Calculated properties

Compound	Case	Theory	Remark	Result
bare TiN(100) surface	reaction Hacac → C5H7O2* + H* (by C-H scission, with the H going to the surface's N; Hacac = acetylacetone (enol)), 1.16 nm² supercell, gas pressure 10 Pa	transition-state theory on rev-vdW-DF2//r2SCAN+rVV10	this method missed its lab check on sticking probabilities; the product can fall back, so it assumes a further step that takes 1 s; with estimated vibrations	log10 of the net rate per site in s⁻¹ at 150 °C, ignoring competing reactions -8.2; log10 of the net rate per site in s⁻¹ at 250 °C, ignoring competing reactions -6.6; log10 of the net rate per site in s⁻¹ at 350 °C, ignoring competing reactions -7.4; log10 of the net rate per site in s⁻¹ at 450 °C, ignoring competing reactions -8.3
clean W(110)	reaction MoCl5 → MoCl4* + Cl*, 1.13 nm² supercell, gas pressure 10 Pa	transition-state theory on rev-vdW-DF2//r2SCAN+rVV10	this method missed its lab check on sticking probabilities; a lower, reacted state exists; its electronic state is in doubt; the product can fall back, so it assumes a further step that takes 1 s	log10 of the net rate per site in s⁻¹ at 150 °C, ignoring competing reactions 1.5; log10 of the net rate per site in s⁻¹ at 250 °C, ignoring competing reactions 1.2; log10 of the net rate per site in s⁻¹ at 350 °C, ignoring competing reactions 1.1; log10 of the net rate per site in s⁻¹ at 450 °C, ignoring competing reactions 1.0
clean Co(0001)	reaction C6H6N* + H2O → aniline + OH* at a full inhibitor layer of aniline (bound by aniline → C6H6N* + ½ H2; 2.0 per nm²), 1.47 nm² supercell, gas pressure 10 Pa	transition-state theory on optB88-vdW//r2SCAN+rVV10	r2SCAN+rVV10 missed its lab check on layers' densities and losses; an unconfirmed saddle; includes a rearrangement of the surface; the loss may only thin the layer; the reference surface isn't in its lowest form; the saddle covers only part of the step; the top comes before the co-reactant splits; with estimated vibrations	log10 of the net rate per site in s⁻¹ at 150 °C, ignoring competing reactions 0.8; log10 of the net rate per site in s⁻¹ at 250 °C, ignoring competing reactions 2.0; log10 of the net rate per site in s⁻¹ at 350 °C, ignoring competing reactions 2.8; log10 of the net rate per site in s⁻¹ at 450 °C, ignoring competing reactions 3.3
clean Ru(0001)	reaction Ru(dmbd)(CO)3 → Ru(dmbd)(CO)2* + CO* (Ru(dmbd)(CO)3 = tricarbonyl(2,3-dimethylbutadiene)ruthenium) at a full inhibitor layer of acetic acid (bound by AcOH → C2H3O2* + ½ H2; 7.6 per nm²), less one molecule per cell,, 1.57 nm² supercell, gas pressure 10 Pa	transition-state theory on rev-vdW-DF2//r2SCAN+rVV10	not checked against measurements; a higher saddle may lie on the way; a spectator ligand has slipped on or left its metal; from a constrained structure, not a true saddle; the inhibitors move aside, over an unknown barrier; the product can fall back, so it assumes a further step that takes 1 s; with estimated vibrations	log10 of the net rate per site in s⁻¹ at 150 °C, ignoring competing reactions -32.0; log10 of the net rate per site in s⁻¹ at 250 °C, ignoring competing reactions -28.9; log10 of the net rate per site in s⁻¹ at 350 °C, ignoring competing reactions -26.8
amorphous Al2O3 with 7.2 OH per nm²	reaction C4H7O2* + H* → C3H8 + CO2* at a full inhibitor layer of butanoic acid (bound by nPrCOOH + OH* → C4H7O2* + H2O; 4.5 per nm²), 1.11 nm² cell	transition-state theory on ωB97M-V//r2SCAN+rVV10	r2SCAN+rVV10 missed its lab check on layers' densities and losses; a product that is written as adsorbed lies loose; one patch of a glass that a learned potential made; other bonds change too; the loss may only thin the layer; the slab has a lower form; with estimated vibrations	log10 of the net rate per site in s⁻¹ at 150 °C, ignoring competing reactions -20.0; log10 of the net rate per site in s⁻¹ at 250 °C, ignoring competing reactions -13.6; log10 of the net rate per site in s⁻¹ at 350 °C, ignoring competing reactions -9.3; log10 of the net rate per site in s⁻¹ at 450 °C, ignoring competing reactions -6.2
hydroxylated monoclinic ZrO₂ (1̄11) surface with a bridging OH density of 4.5 nm⁻²	reaction [C2H5O]* + Ru(EtCp)2 → EtCp* + [C2H5O]Ru(EtCp) (Ru(EtCp)2 = bis(ethylcyclopentadienyl)ruthenium) at a full inhibitor layer of ethanol (bound by EtOH + OH* → C2H5O* + H2O; 4.5 per nm²), less one molecule per cell,, 1.33 nm² supercell, gas pressure 10 Pa	transition-state theory on ωB97M-V//r2SCAN+rVV10	not checked against measurements; a higher saddle may lie on the way; from a constrained structure, not a true saddle; the constraint may raise the top; the separated products may be too high; with estimated vibrations	log10 of the net rate per site in s⁻¹ at 150 °C, ignoring competing reactions -41.5; log10 of the net rate per site in s⁻¹ at 250 °C, ignoring competing reactions -33.9; log10 of the net rate per site in s⁻¹ at 350 °C, ignoring competing reactions -28.7
a-Si₃N₄ with an areal density of 4.3 per nm² for NH₂ and 4.3 per nm² for NH	reaction [C4H10N]H* + HfCp(NMe2)3 → [C4H10N]Hf(C5H5)(NMe2)2* + HNMe2 (HfCp(NMe2)3 = (cyclopentadienyl)tris(dimethylamido)hafnium) at a full inhibitor layer of butylamine (bound by BuNH2 → C4H11N*; 1.7 per nm²), 1.16 nm² supercell, gas pressure 10 Pa	transition-state theory on ωB97M-V//r2SCAN+rVV10	not checked against measurements; a product has no bond to the surface, and might desorb; an unconfirmed saddle; its edge-sharing tetrahedra may be unusually reactive; one patch of a glass that a learned potential made; other bonds change too; the slab has a lower form; with estimated vibrations	log10 of the net rate per site in s⁻¹ at 150 °C, ignoring competing reactions -1.7; log10 of the net rate per site in s⁻¹ at 250 °C, ignoring competing reactions -2.0; log10 of the net rate per site in s⁻¹ at 350 °C, ignoring competing reactions -2.2
amorphous HfO₂ surface with an OH density of 6.7 nm⁻²	reaction O-H* + WCl5 → O-WCl4* + HCl, 1.19 nm² supercell, gas pressure 10 Pa	transition-state theory on optB88-vdW//r2SCAN+rVV10	r2SCAN+rVV10 missed its lab check on sticking probabilities; a higher saddle may lie on the way; includes a rearrangement of the surface; one patch of a glass that a learned potential made; other bonds change too; the saddle may be that of another motion; with estimated vibrations	log10 of the net rate per site in s⁻¹ at 150 °C, ignoring competing reactions 2.1; log10 of the net rate per site in s⁻¹ at 250 °C, ignoring competing reactions 3.9; log10 of the net rate per site in s⁻¹ at 350 °C, ignoring competing reactions 4.0; log10 of the net rate per site in s⁻¹ at 450 °C, ignoring competing reactions 4.0
clean Cu(111)	reaction Hf(NMe2)4 → Hf(NMe2)3* + NMe2* (Hf(NMe2)4 = tetrakis(dimethylamido)hafnium) at a full inhibitor layer of methanethiol (bound by MeSH → CH3S* + ½ H2; 6.1 per nm²), less one molecule per cell,, 1.48 nm² supercell, gas pressure 10 Pa	transition-state theory on optB88-vdW//r2SCAN+rVV10	not checked against measurements; the inhibitors move aside, over an unknown barrier; the product can fall back, so it assumes a further step that takes 1 s; with estimated vibrations	log10 of the net rate per site in s⁻¹ at 150 °C, ignoring competing reactions -17.4; log10 of the net rate per site in s⁻¹ at 250 °C, ignoring competing reactions -17.6; log10 of the net rate per site in s⁻¹ at 350 °C, ignoring competing reactions -17.7
clean Mo(110)	reaction [C4H9S]* + AlEt3 → Et* + [C4H9S]AlEt2 (AlEt3 = triethylaluminium) at a full inhibitor layer of butanethiol (bound by BuSH → C4H9S* + ½ H2; 5.9 per nm²), less one molecule per cell,, 1.54 nm² supercell, gas pressure 10 Pa	transition-state theory on r2SCAN+rVV10	not checked against measurements; a higher saddle may lie on the way; from a constrained structure, not a true saddle; the separated products may be too high; the top may be a constrained point on the way into the layer; with estimated vibrations	log10 of the net rate per site in s⁻¹ at 150 °C, ignoring competing reactions -20.2; log10 of the net rate per site in s⁻¹ at 250 °C, ignoring competing reactions -16.9; log10 of the net rate per site in s⁻¹ at 350 °C, ignoring competing reactions -14.6
amorphous TiO₂ surface with an OH density of 4.1 nm⁻²	reaction MoCl5 → MoCl4* + Cl* at a full inhibitor layer of (dimethylamino)trimethylsilane (bound by SiMe3(NMe2) + H* → SiC3H9* + C2H7N; 3.4 per nm²), 1.46 nm² supercell, gas pressure 10 Pa	transition-state theory on optB88-vdW//r2SCAN+rVV10	not checked against measurements; from a constrained structure, not a true saddle; one patch of a glass that a learned potential made; the product can fall back, so it assumes a further step that takes 1 s; the top may be a constrained point on the way into the layer; with estimated vibrations	log10 of the net rate per site in s⁻¹ at 250 °C, ignoring competing reactions -7.7; log10 of the net rate per site in s⁻¹ at 400 °C, ignoring competing reactions -9.2; log10 of the net rate per site in s⁻¹ at 550 °C, ignoring competing reactions -10.0
dehydrated amorphous SiO₂ with 1.4 free OH groups per nm² and strained, exposed Si atoms	reaction SiH4 → SiH3* + H*, 1.45 nm² supercell, gas pressure 10 Pa	transition-state theory on optB88-vdW//r2SCAN+rVV10	r2SCAN+rVV10 missed its lab check on sticking probabilities; one patch of a glass that a learned potential made; the product can fall back, so it assumes a further step that takes 1 s; the slab has a lower form; with estimated vibrations	log10 of the net rate per site in s⁻¹ at 150 °C, ignoring competing reactions 0.0; log10 of the net rate per site in s⁻¹ at 250 °C, ignoring competing reactions 0.2; log10 of the net rate per site in s⁻¹ at 350 °C, ignoring competing reactions -0.5; log10 of the net rate per site in s⁻¹ at 450 °C, ignoring competing reactions -1.9
clean (001) surface of C54-TiSi₂	reaction Hf(OtBu)4 → C16H35HfO4* + H* (by C-H scission; Hf(OtBu)4 = tetrakis(tert-butoxo)hafnium), 1.57 nm² supercell, gas pressure 10 Pa	transition-state theory on rev-vdW-DF2//r2SCAN+rVV10	this method missed its lab check on sticking probabilities; assumes that the H is carried off; the slab has a lower form; with estimated vibrations	log10 of the net rate per site in s⁻¹ at 150 °C, ignoring competing reactions 3.8; log10 of the net rate per site in s⁻¹ at 250 °C, ignoring competing reactions 4.0; log10 of the net rate per site in s⁻¹ at 350 °C, ignoring competing reactions 4.0; log10 of the net rate per site in s⁻¹ at 450 °C, ignoring competing reactions 4.0
amorphous MoO₃, OH coverage 4.1 nm⁻² (native MoOx model)	reaction Hf(NMe2)4 → Hf(NMe2)3* + NMe2* (Hf(NMe2)4 = tetrakis(dimethylamido)hafnium) at a full inhibitor layer of acetic acid (bound by AcOH + OH* → C2H3O2* + H2O; 4.1 per nm²), less one molecule per cell,, 1.46 nm² supercell, gas pressure 10 Pa	transition-state theory on optB88-vdW//r2SCAN+rVV10	not checked against measurements; a structure isn't fully relaxed; from a constrained structure, not a true saddle; its electronic state is in doubt; one patch of a glass that a learned potential made; other bonds change too; the product can fall back, so it assumes a further step that takes 1 s; the reference layer relaxed to a lower form; with estimated vibrations	log10 of the net rate per site in s⁻¹ at 150 °C, ignoring competing reactions 3.3; log10 of the net rate per site in s⁻¹ at 250 °C, ignoring competing reactions 2.3; log10 of the net rate per site in s⁻¹ at 350 °C, ignoring competing reactions -0.5
H-passivated 4H-SiC(0001) with one H atom per top-layer Si	reaction Si-H* + MoO2Cl2 → Si-(MoO2Cl2·H)*, 0.98 nm² supercell, gas pressure 10 Pa	transition-state theory on r2SCAN+rVV10	this method missed its lab check on sticking probabilities; on the hexagonally stacked one of this polytype's two terraces; the product can fall back, so it assumes a further step that takes 1 s	log10 of the net rate per site in s⁻¹ at 150 °C, ignoring competing reactions -11.1; log10 of the net rate per site in s⁻¹ at 250 °C, ignoring competing reactions -9.1; log10 of the net rate per site in s⁻¹ at 350 °C, ignoring competing reactions -8.0; log10 of the net rate per site in s⁻¹ at 450 °C, ignoring competing reactions -8.5
Cu₂O(100) with a bridging OH density of 5.6 nm⁻², as a model of the native oxide on Cu	reaction [C6H6N]* + Hf(NMe2)4 → NMe2* + [C6H6N]Hf(NMe2)3 (Hf(NMe2)4 = tetrakis(dimethylamido)hafnium) at a full inhibitor layer of aniline (bound by aniline + OH* → C6H6N* + H2O; 4.2 per nm²), less one molecule per cell,, 1.43 nm² supercell, gas pressure 10 Pa	transition-state theory on optB88-vdW//r2SCAN+rVV10	not checked against measurements; a higher saddle may lie on the way; an unconfirmed saddle; in the adsorbed product the ligand only bridges to the surface; the separated products may be too high; with estimated vibrations	log10 of the net rate per site in s⁻¹ at 150 °C, ignoring competing reactions -23.8; log10 of the net rate per site in s⁻¹ at 250 °C, ignoring competing reactions -20.5; log10 of the net rate per site in s⁻¹ at 350 °C, ignoring competing reactions -18.2
amorphous Si₂N₂O with surface coverages of 1.7 nm⁻² for NH₂, 3.4 nm⁻² for OH and 3.4 nm⁻² for NH	reaction O-H* + HfCl4 → O-HfCl3* + HCl at a full inhibitor layer of (dimethylamino)trimethylsilane (bound by SiMe3(NMe2) + H* → SiC3H9* + C2H7N; 2.5 per nm²), less one molecule per cell,, 1.18 nm² supercell, gas pressure 10 Pa	transition-state theory on r2SCAN+rVV10	not checked against measurements; its edge-sharing tetrahedra may be unusually reactive; no saddle was found; one patch of a glass that a learned potential made; the products lie above the transition state; the slab has a lower form; with estimated vibrations	log10 of the net rate per site in s⁻¹ at 150 °C, ignoring competing reactions 3.8; log10 of the net rate per site in s⁻¹ at 250 °C, ignoring competing reactions 3.1; log10 of the net rate per site in s⁻¹ at 350 °C, ignoring competing reactions 2.5
disordered RuO₂ layer on Ru(0001), with 3.8 OH per nm² (a model of ruthenium's native oxide)	reaction HfCl4 → HfCl3* + Cl* at a full inhibitor layer of aniline (bound by aniline + OH* → C6H6N* + H2O; 3.8 per nm²), less one molecule per cell,, 1.57 nm² supercell, gas pressure 10 Pa	transition-state theory on rev-vdW-DF2//r2SCAN+rVV10	not checked against measurements; an upper limit; its electronic state is in doubt; one patch of a glass that a learned potential made; with estimated vibrations	log10 of the net rate per site in s⁻¹ at 150 °C, ignoring competing reactions 4.2; log10 of the net rate per site in s⁻¹ at 250 °C, ignoring competing reactions 4.1; log10 of the net rate per site in s⁻¹ at 350 °C, ignoring competing reactions 3.8